The 197Au Mössbauer effect in Al7 Au3 Dy1 in R$\bar{3}$c, rhombohedral was studied in DFT (r2SCAN), where its nuclear quadrupole splitting of Au equals -0.72 mm/s, its gold electric field gradient (V$_{zz}$) equals -6.04 ×10²¹ V/m² and its quadrupole asymmetry parameter for gold equals 0.86.

Within r2SCAN+rVV10, the 197Au Mössbauer effect in As1 Au1 Ba1 Sn2 in Cmcm, orthorhombic is found to have a nuclear quadrupole splitting of Au of 1.69 mm/s, a gold electric field gradient (V$_{zz}$) of 15.0 ×10²¹ V/m² and a quadrupole asymmetry parameter for gold of 0.61.

Within DFT (r2SCAN), the 197Au Mössbauer effect in Au1 Pd1 Se4 in P2/m, monoclinic is found to have a nuclear quadrupole splitting of Au of 2.91 mm/s, a gold electric field gradient (V$_{zz}$) of 26.9 ×10²¹ V/m² and a quadrupole asymmetry parameter for gold of 0.35.

The 197Au Mössbauer effect in Au2 Pd2 Zn7 in C2/m, monoclinic was studied in DFT (r2SCAN), where its nuclear quadrupole splitting of Au equals 1.62 mm/s, its gold electric field gradient (V$_{zz}$) equals 13.9 ×10²¹ V/m² and its quadrupole asymmetry parameter for gold equals 0.78.